Within PBEsol, Zn6S2Se3Te (Pm) is found to have an orientationally averaged effective hole mass (harmonic average) of 0.277 mₑ.

C3H3IN2O3 (P21/m, no. 11) was studied in r²SCAN+rVV10 (remark: doubtful), where its orientationally averaged effective hole mass (harmonic average) equals 2.037 mₑ.

Co7Ir (P-6m2, no. 187) was studied in PBEsol, where its atomic volume equals 10.9 Å³/atom.

Within PBEsol, ordered Cd0.5Zn0.5S (P3m1, no. 156) ((0001) in-plane biaxial strain of -2%) is found to have a strain component in the direction normal to (0001) of 1.479 %.

Mg2Al2Se5 (P-3m1) (at 1 GPa) was studied in LDA, where its calculated E_gap equals 1.24 eV.

Within MACE-MPA-0 (machine-learned potential), CaSnTeO6 (P312, no. 149) is found to have a lowest zone-centre optic mode frequency (negative when imaginary) of 128.3 cm⁻¹.

Within LDA, Ca2CdZnO2S2 (P3m1, no. 156) is found to have a calculated E_gap of 2.04 eV.

Measurements on Rb2TeCl6 (Fm-3m) find a refractive index of 1.867 (K2PtCl6 type, at 589 nm). K2PtCl6-type rubidium hexachlorotellurate was studied in PBEsol, where its average electronic part of the relative permittivity equals 3.433, its directionally averaged long-wavelength refractive index equals 1.853 and its signed birefringence (n_ε − n_ω) equals 0.000.

KRhF6 (R-3, no. 148) (+2% biaxial strain in (10-10), no Poisson relaxation) was studied in HSE06, where its largest atomic spin magnetic moment equals 1.361 Bohr magnetons.

Within HSE06, MgCuAlTe3 (Cm, no. 8) is found to have a calculated E_gap of 1.82 eV.

Within N12-SX, C5FeO5 (C2/c, no. 15) (at a pressure of 4 GPa) is found to have a calculated lowest direct bandgap of 4.743 eV.

Within LDA, Ti4Mo3 (Cm, no. 8) is found to have a calculated E_gap of 0.00 eV.

Within TM, Ag5SbO4S (P4/nmm, no. 129) (fixed Ag5SbO4Se cell) is found to have a DOS near E_F (about ±0.4 eV) of 0.143 states/eV per atom.

Within r2SCAN, GeSi5C6 (P-4m2) is found to have a mass density of 3.729 g/cm^3, a nearest-neighbor distance averaged over all atoms of 1.895 Å, a lattice parameter along the a axis of 3.105 Å, a lattice parameter c of 13.17 Å and an average Ge-site bond length (4 nearest neighbors) of 1.955 Å.

Within SevenNet-0 (machine-learned potential), V6AlSn (Pm-3) is found to have an atomic volume of 14.6 Å³/atom.

LuNiP2 (P4/nmm, no. 129) was studied in PBEsol, where its atomic volume equals 15.1 Å³/atom.

Within HSEsol, CsLiHg4Bi2 (P3m1) is found to have a calculated E_gap of 0.00 eV.

SnHgS2 (P-3m1, no. 164) was studied in r2SCAN, where its formation enthalpy equals -0.35 eV/atom.

Within PBEsol, La5BiSe4 (I4/m, no. 87) is found to have a DOS near E_F (about ±0.2 eV) of 0.545 states/eV per atom.

Within PBEsol, Ni2PdCuIn2 (P-6m2, no. 187) is found to have a DOS near E_F (about ±0.2 eV) of 0.483 states/eV per atom, a second-order elastic constant C11 of 192.6 GPa, a second-order elastic constant C12 of 204.3 GPa, a second-order elastic constant C13 of 58.95 GPa, a second-order elastic constant C33 of 287.8 GPa and a second-order elastic constant C44 of 13.61 GPa.

Within MVS, Ta2Co12AlGa (I4/mmm, no. 139) is found to have a DOS near E_F (about ±0.4 eV) of 1.047 states/eV per atom, a spin polarization near E_F of -78.75 % and a largest atomic spin magnetic moment of 1.643 Bohr magnetons.

Within LAK, BaSrBi2O6 (Cm) is found to have a photon energy at which the absorption coefficient reaches 10 μm⁻¹ of 1.461 eV, a reflectance at 589 nm of 15.18 %, an optical constant n at 589 nm of 1.476, a 589 nm extinction coefficient of 0.911, an optical constant n at 193 nm of 2.228 and a 193 nm extinction coefficient of 0.986.

Within PET-OMAD-S (machine-learned potential), Zn8Si (I4/mmm) is found to have a lowest zone-centre optic mode frequency (negative when imaginary) of 74.35 cm⁻¹.

Within LDA, NaIrS2 (P-3m1) is found to have an elastic Debye temperature θ_D of 325.0 K.